First-principles data

SevenNet-0 (machine-learned potential) gives L11 NiCu (112̄0) (5.0 Å slab) a specific surface energy of 1.77 J/m^2.